First-principles data

Formula; Functional; ΔE_RPA (this structure minus the other) [meV atom⁻¹]
zinc-blende boron nitride; the RPA on two polymorphs (on PBEsol's orbitals); -14